Computed values

r²SCAN+D3(BJ)-ATM+SOC gives cubic AlLaO3 (Pm-3m) (+2% uniaxial strain along [110]) a hole mass (harmonic mean over directions) of 0.945 m_e, an energy relative to the unstrained cell of 4.800 meV/atom and a uniaxial stress, positive in tension of 7.031 GPa.
PBEsol predicts that AlInP$_{2}$ (P-4m2) (+1% [001] uniaxial strain, lateral dimensions fixed) has a lowest optical phonon at the zone centre (negative if imaginary) of 97.78 cm⁻¹ and a mean electronic relative permittivity of 9.598.
r2SCAN predicts that CuZnVO4 (P4122) has a largest spin moment on one atom of 0.860 μB.
HSE06@PBE predicts that an atomically thin sheet of PdS$_{2}$ has an electron affinity of 4.2 eV.
r2SCAN predicts that Ga$_{3}$Y$_{2}$N$_{5}$ (I4/mmm) has a calculated band gap of 0.9 eV.
r2SCAN predicts that an atomically thin sheet of V$_{2}$O$_{5}$ (ε$_{xx}$ = +3%, other strain components zero, x ∥ shortest lattice vector) has an energy relative to the unstrained cell of 7.452 meV/atom and a uniaxial stress, positive in tension of 2.784 N/m.
PBEsol predicts that Pd$_{4}$Cu$_{3}$Ag$_{2}$Ni$_{3}$ (P3m1) has a volume of 13 Å³/atom.
PBE predicts that Zn$_{2}$SSe (P-4m2) has a volume of 22 Å³/atom.